Simulation summary

| compound | symmetry | case | theory | remark | result |
|---|---|---|---|---|---|
| monoclinic HfO₂ | P2₁/c | F-for-O substitution paired with an interstitial N atom, charge +1, spin 1/2, on the O site with 3 Hf at a mean 2.08 Å, about C1 symmetry, nucleus: Hf with 6 O at 2.11 to 2.21 Å, 1 N at 2.20 Å and 1 F at 2.26 Å, 2.2 Å from the atom with the most spin | HSE06 | this charge is never the stable one | site spin magnetisation (Voronoi-cell integration) -0.005 electrons; d-projected spin magnetization within the atom's PAW sphere -0.007 electrons |
| amorphous In-Ga-O with In:Ga = 1:5 | - | O atom (bonded to 3 Ga; 3.17 Å from the defect) at interstitial H (charge +1; as a hydroxyl; nearest metals In at 2.4 Å, Ga at 2.5 Å, In at 2.6 Å, Ga at 3.0 Å and Ga at 3.4 Å) | LAK on r2SCAN geometries | such values missed their lab check; a learned potential made the glass | ¹⁷O QCC (C_Q) 5.75 MHz |
| amorphous In-Zn oxide (In:Zn = 5:1) | - | O atom (bonded to 4 In at 2.11 to 2.26 Å), defect-free, quenched sample 2 | r2SCAN | such values missed their lab check; a learned potential made the glass; the sign means little, as η is near 1 | ¹⁷O QCC (C_Q) -2.32 MHz; EFG tensor asymmetry 0.95 |
| dissociation of adsorbed CH₃C(C)OH into adsorbed CH₃C(C)O and H on Ru(0001) | - | - | harmonic transition-state theory on r2SCAN+rVV10//rev-vdW-DF2 | the same calculation in rev-vdW-DF2 missed its lab check on barriers | base-10 logarithm of the forward reaction rate constant in s⁻¹ at 200 °C 8.2; base-10 logarithm of the forward reaction rate constant in s⁻¹ at 300 °C 9.2; base-10 logarithm of the forward reaction rate constant in s⁻¹ at 400 °C 9.8; common logarithm of the rate constant of the back reaction in s⁻¹ per site, at 300 °C and unit coverages 5.8 |
| gas-phase ion-pair formation e⁻ + SiH(OEt) → Si(OEt)⁺ + H⁻ + e⁻ | - | - | B2GP-PLYP-D3(BJ)//ωB97X-D3(BJ) | not checked against measurements | thermochemical threshold at 0 K 8.60 eV |
| amorphous SiO2 with 4.1 OH per nm² | - | reaction O-H* + (O)2BCl* → (O)3B* + HCl (later ligand exchange; following O-H* + BCl3 → O-BCl2* + HCl and then O-H* + O-BCl2* → (O)2BCl* + HCl; the grafted B is bonded to two O of the surface), 1.45 nm² cell | transition-state theory on r2SCAN+rVV10 | this method missed its lab check on barriers; may be largely strain; one patch of a glass that a learned potential made | log10(k/s⁻¹) from the start of the reaction path at 100 °C -11.1; log10(k/s⁻¹) from the start of the reaction path at 200 °C -6.2; log10(k/s⁻¹) from the start of the reaction path at 300 °C -3.0; log10(k/s⁻¹) from the start of the reaction path at 400 °C -0.7 |
| amorphous InGaZnO4 of low density (5.53 g/cm³) | - | Zn atom (bonded to 4 O; 2.47 Å from the defect) at an O vacancy holding one H (charge -1; as H on metal; the missing O was bonded to 1 Ga and 2 Zn; nearest metals Zn at 1.8 Å, Zn at 2.5 Å, Ga at 2.7 Å, Zn at 3.4 Å and Ga at 3.8 Å) | LAK on r2SCAN geometries | such values missed their lab check; a learned potential made the glass; metals trap two of the electrons, and in HSE06 such forms are almost never as stable as charge +1 | C_Q(⁶⁷Zn) -34.9 MHz |
| SnClI₂⁻ + Cl dissociation channel of electron attachment to an isolated SnCl₂I₂ molecule | - | - | CCSD(T)//ωB97X-D3(BJ) | not checked against measurements | thermochemical threshold at 0 K -0.51 eV |
| C6H8 (1,3-cyclohexadiene) adlayer on Ir(211) | - | 1.82 nm² cell, chd: 1,3-cyclohexadiene | r2SCAN+rVV10//rev-vdW-DF2 | not checked against measurements | average chemisorption or physisorption energy per adsorbate at 0.5 per nm², negative if bound -3.91 eV; average chemisorption or physisorption energy per adsorbate at 1.1 per nm², negative if bound -3.86 eV; average chemisorption or physisorption energy per adsorbate at 1.6 per nm², negative if bound -3.79 eV; average chemisorption or physisorption energy per adsorbate at 2.2 per nm², negative if bound -3.74 eV; average chemisorption or physisorption energy per adsorbate at 2.7 per nm², negative if bound -3.08 eV; average chemisorption or physisorption energy per adsorbate at 3.3 per nm², negative if bound -2.45 eV |
| gas-phase ion-pair formation e⁻ + HfF4(NCMe) → HfF3(NCMe)⁺ + F⁻ + e⁻ | - | NCMe: acetonitrile | PBE0-D3(BJ)//ωB97X-D3(BJ) | not checked against measurements | thermochemical threshold at 0 K 8.97 eV |
| reaction of adsorbed Ti(C₂H₅)I₃ with adsorbed H to give adsorbed TiI₃ and adsorbed C₂H₆ on Al-terminated γ-TiAl(110) | - | - | RPBE//rev-vdW-DF2 | this method puts whole depositions too far uphill | Δ_rE for separately adsorbed species -0.58 eV |
| Rh₃Te₂ | Cmcm | r2SCAN-relaxed structure, a < c < b | LAK + Boltzmann transport with a constant mean free path | not checked against measurements | transverse orbital magnetoresistance ratio averaged over three axes for field times mean free path of 100 T nm 3.0 %; transverse orbital magnetoresistance ratio averaged over three axes for field times mean free path of 1000 T nm 51 %; longitudinal orbital MR (three-axis average, field × mean free path = 100 T nm) 1.7 %; longitudinal orbital MR (three-axis average, field × mean free path = 1000 T nm) 24 % |
| amorphous In-Ga-O with In:Ga = 1:1 | - | O atom (neighbours Ga at 1.84 Å (which has 4 O), Ga at 2.01 Å (5 O), In at 2.08 Å (6 O); 2.77 Å from the defect) at an O vacancy (charge +2; the missing O was bonded to 2 In and 1 Ga; nearest metals In at 2.1 Å, In at 2.4 Å, Ga at 2.6 Å, Ga at 3.6 Å and In at 3.7 Å) | HSE06 on r2SCAN geometries | such values missed their lab check; a learned potential made the glass; includes a lasting rearrangement of the glass | ¹⁷O QCC (C_Q) -3.22 MHz; EFG tensor asymmetry 0.64 |
| OH-terminated amorphous Al₂O₃ (7.2 OH nm⁻²) | - | reaction O-H* + HfCp(OMe)3 → O-Hf(C5H5)(OMe)2* + MeOH (HfCp(OMe)3 = (cyclopentadienyl)trimethoxohafnium), lateral cell area: 1.11 nm² | optB88-vdW//r2SCAN+rVV10 | r2SCAN+rVV10 missed its lab check on barriers; a lower path may exist; one patch of a glass that a learned potential made; the slab has a lower form | transition-state energy relative to the adsorbed state 0.19 eV; ΔE‡ relative to the separated reactants -1.78 eV |
| Ta-doped InGaZnO₄ (R3m, 25% of Zn sites substituted, 3.1×10²¹ cm⁻³) | - | Ga and Zn ordered into separate layers, periodic C_1h impurity centers in the neutral charge state, lattice vectors from r2SCAN before doping, SOC off | r2SCAN | not checked against measurements; another form is close in energy, and other methods may prefer it | penetration of the Fermi level into the conduction band of the impurity-free host with as many electrons in a uniform positive background 2.722 eV |
| bare Si(100) p(2×2) surface with tilted dimers | - | surface Si atom (bonded to 3 Si, and to In of the adsorbate; 0.3 Å below the adsorbate-free surface's top heavy atom; one of 2 alike) beside reacted InMe3 (split into CH3In (on Si) and 2 × CH3 (on Si)), adsorbate coverage of 0.85 per nm² | r2SCAN ΔSCF on r2SCAN+rVV10 geometries | its lab check passed, but had no case like this; other products may be lower | silicon 2p3/2 ionisation energy referred to the adsorbate-free surface's vacuum level after calibration against a single measured line 104.09 eV; Si 2p3/2 CLS relative to the substrate component -0.16 eV; Si 2p3/2 initial-state shift vs. the substrate line -0.07 eV; final-state contribution to the Si 2p3/2 core-level shift relative to the substrate peak -0.09 eV |